Calculated properties

transition-state theory on r2SCAN+rVV10 (no better than guessing on published processes) predicts that the initial uptake of methoxo(methyl)bis(methylcyclopentadienyl)hafnium after the inhibitor trimethoxy(propyl)silane (100 Pa; a full layer wherever it stays) on clean W(110) compared with amorphous SiO₂ with an OH density of 4.1 nm⁻² (gas-phase precursor at a pressure of 10 Pa) (remark: this method missed its lab check on sticking probabilities; first steps on ideal surfaces, not a film's selectivity; one patch of a glass that a learned potential made; the reference surface relaxed to a lower form; the slab has a lower form; this approach missed its lab check on selectivity) has a log10 of the relative uptake rate on W(110) versus SiO₂ at 150 °C of -16.4.